DFT results

formula; space group; case; functional; result
Ca₂Zn₄GeSi₃; P4̄m2, tetragonal; neutral zinc vacancy (site 1 of 3), 30-atom cell; r²SCAN+D3(BJ); DOS within ~0.4 eV of EF 0.227 states/eV per atom
Ti₅AlPb₂; I4/mcm, tetragonal; (101) surface plane, 4.6 Å film; r²SCAN; DOS within ~0.2 eV of EF 1.282 states/eV per atom
NaPb2O6I; P21/c; S substituting for O (site 3 of 3), 1 in 24; HSE06; "calculated largest energy gap near the Fermi level 3.543 eV; calculated gap between the highest occupied and lowest unoccupied levels 3.543 eV"
BaSrGeAs2; P21; -; GGA-PBEsol; calculated bandgap energy 0.54 eV